Simulation summary

Task: estimate the transition-state theory on r2SCAN+rVV10 result for the reaction O-H* + MoO2Cl2 → O-MoOCl2(OH)* on amorphous InGaZnO4 with 6.9 OH per nm² (1.16 nm² cell, gas at 10 Pa) (remark: this method missed its lab check on sticking probabilities; a lower path may exist; one patch of a glass that a learned potential made; the adsorbed molecule has a nearly broken bond; the slab has a lower form; with estimated vibrations).
Answer: log10 of the pre-exponential factor for the reaction from the adsorbed state in s⁻¹ at 250 °C 12.9 and base-10 logarithm of the unimolecular rate constant from the adsorbed state in s⁻¹ at 250 °C 5.6

Task: estimate the DFT (PBEsol) result for Si on the Mo site at the coincidence interface between tetragonal MoSi2(110) and N-terminated TaN(0001) in the WC structure (one antisite atom per 0.71 nm², 4:9 coincidence of surface cells, 0.1° rotation, TaN strained by 2.8% and 2.5%) (remark: not checked against measurements; an idealized interface, with no sites tried inside the TaN).
Answer: solute binding energy at the most stable site relative to a substitutional site in bulk MoSi2, negative if bound -4.78 eV

Q: What does rev-vdW-DF2 on r2SCAN+rVV10 geometries give for one Xe atom in densified a-SiO2 (in the ring of 9 Si and 9 O forming one cell's limiting constriction, whose centre lies 1.64 Å from the nearest atom of the undistorted network, shortest contact 2.68 Å for Xe···O) (remark: not checked against measurements; the glass is a bond-switching model)?
A: The bottleneck energy of the easiest permeation path through the glass, relative to the permeant in vacuum is 4.46 eV and the overall diffusion barrier along the optimal minimum-energy path (MEP) through the glass, referenced to the lowest-energy site is 3.58 eV.

Task: estimate the PBEsol on rescaled r2SCAN geometries result for a self-supporting film (orientation (110), thickness 1.47 nm) of cubic AlRh [Pm-3m] (thickness of 7 atomic planes) (remark: not checked against measurements).
Answer: energy per atom relative to the bulk crystal at 0 K 0.226 eV/atom and effective surface energy γ_eff at 0 K (excess energy per nominal area) 2.03 J/m2

Q: What does ωB97M-V//ωB97X-D3(BJ) give for SiHFI⁻(g) → SiHF(g) + I⁻(g) (remark: not checked against measurements)?
A: The energy of dissociation at 0 K is 1.25 eV.

Task: estimate the RPBE + defect scattering theory result for tetragonal SiTa2 [I4/mcm] (remark: not checked against measurements; spin-orbit coupling would change it).
Answer: residual resistivity per at.% excess Si in the dilute limit, with Si_Ta antisite defects 34.4 micro-ohm cm

Task: estimate the RPBE//rev-vdW-DF2 result for the reaction Mo(N(CH3)2)4* → Mo(N(CH3)2)3* + N(CH3)2* on Si-terminated tetragonal MoSi2(112) precovered with 3.6 N(CH3)2 per nm² (cell cross-section 1.65 nm^2) (remark: DFT didn't follow the whole path).
Answer: transition-state energy referenced to the vapour-phase reactant 7.11 eV

Task: estimate the ωB97M(2)//PBE0-D3(BJ) result for the gas-phase reaction GaCl2I → GaClI + Cl (remark: not checked against measurements).
Answer: BDE at 298 K 396.1 kJ/mol

Q: What does harmonic transition-state theory on RPBE//rev-vdW-DF2 give for the reaction Al(N(CH3)2)3* + TiF4* → Al(N(CH3)2)3F* + TiF3* on Al-terminated γ-TiAl(110)?
A: The log10 of the site-normalized forward rate constant in s⁻¹ at unit coverages, 200 °C is 0.2, the log10 of the site-normalized forward rate constant in s⁻¹ at unit coverages, 300 °C is 2.5 and the log10 of the site-normalized forward rate constant in s⁻¹ at unit coverages, 400 °C is 4.2.

Q: What does PBEsol on r2SCAN geometries give for molybdenum interstitial in amorphous Ga2O3 (ensemble mean over amorphous models, lowest-energy site in each) (remark: not checked against measurements; a learned potential made the glass; an electronic state is unsure)?
A: The (4+/3+) charge transition level above the VBM is 1.27 eV.

Q: What does rev-vdW-DF2 give for an adlayer of SiH3 on Ni/Si-terminated NiSi(111) (1.16 nm² cell)?
A: The work function Φ at 0.9 nm⁻² is 4.89 eV, the adsorbate Bader charge, averaged over the adlayer, at 0.9 adsorbates/nm² is 0.07 e, the work function Φ at 2.6 nm⁻² is 4.67 eV, the adsorbate Bader charge, averaged over the adlayer, at 2.6 adsorbates/nm² is 0.03 e, the work function Φ at 3.5 nm⁻² is 4.59 eV and the adsorbate Bader charge, averaged over the adlayer, at 3.5 adsorbates/nm² is 0.00 e.

Task: estimate the ωB97X-D3(BJ) result for the gas-phase ligand exchange RuCp2 + Al(CH3)3 → Ru(CH3)Cp + Al(CH3)2Cp.
Answer: Ru-C bond length in the first product (bond formed by the reaction) 2.05 Å, first-product Mayer bond order for the newly created Ru–C bond 0.94, Hirshfeld stockholder charge on the first product's ruthenium atom 0.37 e, d(Al–C) of the new bond in the second product 2.26 Å, Mayer bond order of the new Al-C bond in the second product 1.88 and charge on the aluminum centre in the second product by Hirshfeld partitioning 0.50 e

Task: estimate the B2GP-PLYP-D3(BJ)//ωB97X-D3(BJ) result for the fragmentation of an isolated Sb(SH)3 molecule into Sb(SH)2⁻ and SH upon electron attachment (remark: not checked against measurements).
Answer: thermochemical threshold Eth(0 K) 0.73 eV

Task: estimate the B2GP-PLYP-D3(BJ)//ωB97X-D3(BJ) result for the gas-phase dissociative ionization e⁻ + TaCl4(StBu) → TaCl4 + StBu⁺ (rearranged) + 2 e⁻ (remark: not checked against measurements).
Answer: thermochemical threshold Eth(0 K) 9.32 eV

Task: estimate the r2SCAN meta-GGA result for an O atom (bonded to 2 In and 1 Ga; 1.77 Å from the defect) at interstitial H (charge -1; as a hydroxyl; nearest metals In at 2.6 Å, In at 2.8 Å, In at 2.8 Å, In at 2.9 Å and Ga at 3.0 Å) in amorphous indium-gallium oxide (3:1 In:Ga) (remark: not checked against measurements; a learned potential made the glass; the structure isn't a minimum in HSE06; it may ionize in a larger cell; metals trap two of the electrons, and in HSE06 such forms are almost never as stable as charge +1; includes a lasting rearrangement of the glass; without the cell's charged background, about 0.2 eV higher per unit of positive charge; with the core hole its sign may differ).
Answer: O 1s binding energy shift without final-state effects, relative to the O average in the defect-free film 0.27 eV and initial-state oxygen 1s core-electron binding energy minus that of the same atom without the defect -0.01 eV

Task: estimate the HISS result for V_In with 2 added H near the a-HfO2/a-In3GaZn2O8 interface (at a depth of 3.2 Å in amorphous In3GaZn2O8 from interface 1) (remark: one site in one model; includes a wider rearrangement of the stack; not checked against measurements).
Answer: total binding energy with respect to 2 isolated H atoms (positive = stable), with the charge state held at 0 8.58 eV